First-principles data

4H-SiC (P63mc), vanadium (V, which isn't a vacancy) on Si's site, 4H polytype, charge -1, spin 1, on the quasi-cubic site of Si, about C3v symmetry, nucleus: C with 4 Si at 1.90 to 1.91 Å, 3.06 Å from the atom with the most spin
functional: DFT-HSE06
isotropic ¹³C hyperfine coupling a: -0.72 MHz
axial ¹³C hyperfine coupling b (A∥ = a + 2b): 0.67 MHz
net spin on the atom (in its Voronoi cell): -0.002 electrons
net p spin on the atom (in its PAW sphere): -0.002 electrons